Simulation summary

* W(110) (clean surface), bis(dimethylamino)dimethylsilane adsorbed, 1.13 nm² surface unit cell, gas-phase pressure of 10 Pa: transition-state theory on rev-vdW-DF2//r²SCAN+rVV10 (remark: this method missed its lab check on desorption) log10 θ<sub>eq</sub> of the intact molecule at 250 °C, neglecting reactions -1.9
* a-SiO<sub>2</sub> with an OH site density of 4.1 sites/nm², Mo(CO)6 adsorbed on a full inhibitor layer of 2,2,6,6-tetramethyl-3,5-heptanedione (enol) (bound by Hthd + OH* → C11H19O2* + H2O; 1.4 per nm²), less one molecule per cell,, 1.45 nm² surface unit cell, gas-phase pressure of 10 Pa: transition-state theory on optB88-vdW//r²SCAN+rVV10 (remark: not checked against measurements; one patch of a glass that a learned potential made; the slab has a lower form; with estimated vibrations) log10 θ<sub>eq</sub> of the intact molecule at 250 °C, neglecting reactions -3.2
* Ru(0001) (clean surface), MoO2Cl2 adsorbed on a full inhibitor layer of bis(dimethylamino)dimethylsilane (bound by SiMe2(NMe2)2 → SiC6H17N2* + ½ H2; 1.9 per nm²), 1.57 nm² surface unit cell, gas-phase pressure of 10 Pa: transition-state theory on rev-vdW-DF2//r²SCAN+rVV10 (remark: not checked against measurements; it binds more strongly between the inhibitors; the adsorbed precursor is ionized, so this holds only at about one per cell; with estimated vibrations) log10 θ<sub>eq</sub> of the intact molecule at 400 °C, neglecting reactions -7.1
* a-Al<sub>2</sub>O<sub>3</sub> with an OH site density of 7.2 sites/nm², Mo(CO)6 adsorbed on a full inhibitor layer of butyltrihydroxysilane (bound by Si(nBu)(OH)3 + OH* → SiC4H11O3* + H2O; 3.6 per nm²), less one molecule per cell,, 1.11 nm² surface unit cell, gas-phase pressure of 10 Pa: transition-state theory on rev-vdW-DF2//r²SCAN+rVV10 (remark: not checked against measurements; one patch of a glass that a learned potential made; the reference layer relaxed to a lower form; the slab has a lower form; with estimated vibrations) log10 θ<sub>eq</sub> of the intact molecule at 250 °C, neglecting reactions -7.7
* Cu(111) (clean surface), 1-hexyne adsorbed, 0.88 nm² surface unit cell, gas-phase pressure of 10 Pa: transition-state theory on r²SCAN+rVV10 log10 θ<sub>eq</sub> of the intact molecule at 250 °C, neglecting reactions 0.0
* bare TiN(100), MoCl5 adsorbed on a full inhibitor layer of acetylacetone (enol) (bound by Hacac → C5H7O2* + ½ H2; 3.4 per nm²), less one molecule per cell,, 1.78 nm² cell, gas at 10 Pa: transition-state theory on rev-vdW-DF2//r²SCAN+rVV10 (remark: not checked against measurements; with estimated vibrations) log10 θ<sub>eq</sub> of the intact molecule at 400 °C, neglecting reactions 0.0
* bare Mo(110), tricarbonyl(trimethylenemethane)ruthenium adsorbed on a full inhibitor layer of trimethoxy(propyl)silane (bound by Si(nPr)(OMe)3 → SiC5H13O2* + CH2O* + ½ H2; 2.0 per nm²), 1.54 nm² cell, gas at 10 Pa: transition-state theory on r²SCAN+rVV10 (remark: not checked against measurements; with estimated vibrations) log10 θ<sub>eq</sub> of the intact molecule at 250 °C, neglecting reactions -7.9
* amorphous Si3N4 with 4.3 NH2 and 4.3 NH per nm², HfCl4 adsorbed on a full inhibitor layer of CF3COOH (bound by CF3COOH + NH2* → C2O2F3* + NH3; 3.4 per nm²), 1.16 nm² cell, gas at 10 Pa: transition-state theory on r²SCAN+rVV10 (remark: not checked against measurements; one patch of a glass that a learned potential made; the slab has a lower form; with estimated vibrations) log10 θ<sub>eq</sub> of the intact molecule at 250 °C, neglecting reactions -4.2
* a-HfO<sub>2</sub> with an OH site density of 6.7 sites/nm², tetrakis(dimethylamido)hafnium adsorbed on a full inhibitor layer of hexafluoroacetylacetone (enol) (bound by Hhfac + OH* → C5HO2F6* + H2O; 2.5 per nm²), 1.19 nm² surface unit cell, gas-phase pressure of 10 Pa: transition-state theory on r²SCAN+rVV10 (remark: not checked against measurements; one patch of a glass that a learned potential made; with estimated vibrations) log10 θ<sub>eq</sub> of the intact molecule at 250 °C, neglecting reactions -9.6
* a-TiO<sub>2</sub> with an OH site density of 4.1 sites/nm², MoOF4 adsorbed, 1.46 nm² surface unit cell, gas-phase pressure of 10 Pa: transition-state theory on r²SCAN+rVV10 (remark: not checked against measurements; one patch of a glass that a learned potential made) log10 θ<sub>eq</sub> of the intact molecule at 250 °C, neglecting reactions -0.7